An In atom (neighbours O at 2.07, 2.11, 2.12, 2.18 and 2.19 Å; nearest metal In at 3.08 Å; 4.95 Å from the defect) at an O vacancy (charge +1; the missing O was bonded to 2 In and 2 Zn; nearest metals Zn at 2.2 Å, In at 2.2 Å, In at 2.3 Å, Zn at 2.5 Å and Zn at 3.5 Å) in amorphous In-Ga-Zn oxide (In:Ga:Zn = 2:1:1) was studied in r²SCAN (remark: a learned potential made the glass; it may ionize in a larger cell; this form is never the stable one in HSE06), where its s-like net spin within the atom's PAW radius equals 0.003 electrons, its p-electron spin moment of the atom within its PAW sphere equals 0.001 electrons and its d spin density integrated over the atom's PAW sphere equals 0.000 electrons. silicon–hydrogen bond cleavage by the NH2O⁻ ion in water for silicon modeled as a Si(SiH3)3-H cluster (extra explicit waters: 3, etchant: 1 M, mechanism: associative) was studied in r2SCAN-D4/SMD//B3LYP-D4 (remark: this method missed its lab check), where its G_rel of the reactant complex (RC) at 25 °C, with the infinitely separated reactants set to zero equals 26.6 kJ mol⁻¹, its G(TS1) − G(separated reactants) for Si–O formation at 25 °C equals 32.4 kJ mol⁻¹, its G_rel of the intermediate (adduct, 25 °C, separated reactants as reference) equals 14.4 kJ mol⁻¹, its relative Gibbs energy of TS2 (Si-H cleavage and H transfer, 25 °C, separated reactants = 0) equals 70.1 kJ mol⁻¹ and its relative free energy of the product complex (PC) at 25 °C, with the sum of the isolated reactants set to zero equals -30.4 kJ mol⁻¹. the gas-phase bond fission of CoF2(NH2) yielding CoF(NH2) + F was studied in CCSD(T)//ωB97X-D3(BJ) (remark: not checked against measurements), where its bond dissociation energy at 0 K equals 3.55 eV. a Ge dangling bond (backed by two O and one Ge) with added F near the interface of GeO2 on Ge(001) (model 2) (in the amorphous GeO2, 1.2 Å away from interface 1) was studied in HSE (remark: one site in one model; the site was built around H, so may be tight; a lower structure may be missing; not checked against measurements), where its energy change on passivation, with atoms exchanged with F2 molecules and the Fermi level at the centre of the germanium band gap (negative if energy is released) equals -3.91 eV and its energy of the passivation reaction consuming HF and liberating 1/2 H2, for a Fermi level in the middle of the Ge gap (negative values exothermic) equals -1.00 eV. Within r²SCAN, an O atom (bonded to 2 Ga and 1 Zn; 2.84 Å from the defect) at an O vacancy holding one H (charge -1; as H on metal; the missing O was bonded to 2 In and 1 Ga; nearest metals Ga at 1.9 Å, In at 2.0 Å, In at 3.1 Å, Zn at 3.1 Å and In at 3.8 Å) in low-density amorphous structure of InGaZnO4 at 4.75 grams per cubic centimetre (remark: such values missed their lab check; a learned potential made the glass; it may ionize in a larger cell; metals trap two of the electrons, and in HSE06 such forms are almost never as stable as charge +1) is found to have a nuclear quadrupole coupling constant C_Q of ¹⁷O of 5.12 MHz and an EFG tensor asymmetry of 0.53. Within HSE06 ΔSCF on r2SCAN+rVV10 geometries, an O atom (in Cl2HMoO2; bonded to Mo; accepting an H bond from O) of reacted MoO2Cl2 (split into Cl2MoO (on Ge and H) and O (on Ge and Si)) on Si0.5Ge0.5(100), with OH on each dimer's Si and H on its Ge, on alternate sides of the row (coverage 0.82 per nm²) (remark: its lab check passed, but had no case like this; one random arrangement of the alloy; other products may be lower; less sure, as electrons probably drifted into a level that the hole pulls down) is found to have an O 1s binding energy (referenced to the vacuum level of the adsorbate-free surface, calibrated to one measured line) of 535.58 eV. Within r2SCAN+rVV10, the band of the symmetric C-H stretch of CH3 bonded to C (3 modes per cell) at the reacting site before the step O-H* + O-Hf(NEtMe)3* → (O)2Hf(NEtMe)2* + HNEtMe (earlier: Hf(NEtMe)4 binds at O-H and loses NEtMe as HNEtMe) on amorphous SiO2 slab bearing 4.1 OH per square nanometer of surface (1.5 nm² supercell) (remark: one small patch, and a learned potential made the glass) is found to have a mean length of the bonds involved in the stretch of 1.095 Å and a Cartesian harmonic force constant k coupling the two atoms along their bond of 29.4 eV/Å². Within r2SCAN+rVV10//rev-vdW-DF2, the elementary step SiH2F* → SiHF* + H* on the Si-terminated (011) surface of MnP-type RhSi (axes b < a < c) (remark: not checked against measurements) is found to have a surface reaction energy ΔE, each adsorbate in its own cell of -0.18 eV. C on the As site adjacent to an As-site vacancy in zinc-blende AlAs in F-43m, #216 (energetically preferred configuration in each charge state) was studied in r²SCAN (remark: not checked against measurements), where its (0/+2) transition level above the valence band equals 0.35 eV, its rate of change with pressure of ET − EV for the (+2/0) level equals -86 meV/GPa and its pressure coefficient of the energy separation from the (+2/0) level up to the CBM equals 66 meV/GPa. Within PBE0-D3(BJ) on r2SCAN+rVV10 geometries, the reaction Si-N + H2O → Si-OH + H-N of one molecule with one Si-N bond in vitreous Si2N2O (for one representative 1.75 Å Si–N bond, attacked Si coordinated by 4 N, leaving N by 3 Si, at 109° and 121° to the breaking bond) (remark: the same calculation in r2SCAN+rVV10 missed its lab check on reaction energies; a learned potential made the glass; the attacked bond doesn't fully break) is found to have an energy of reaction from the separated gas molecule and glass, negative when energetically favored of 1.09 eV. Within binary-encounter-Bethe (BEB) theory on Hartree-Fock orbitals with an ωB97M-V threshold, gaseous SeMe(NCO) (name: (isocyanato)(methyl)selenium) (remark: not checked against measurements) is found to have a maximum total electron-impact ionization cross section of 10.7 Å² and an incident electron energy at maximum ionization cross section of 78 eV. Within HSE06-D3(BJ) on r2SCAN+rVV10 geometries, a parallel bilayer of H-WTe2 on H-MoTe2 sliding from AbA BcB to AbA CaC stacking (stacking listed bottom to top, anions in uppercase, layers strained to a common in-plane lattice constant) (remark: not checked against measurements) is found to have a Δ(V_vac,top − V_vac,bottom) of 100.4 mV and an out-of-plane 2D switchable polarisation (magnitude of ΔPz/2) of 0.444 pC/m.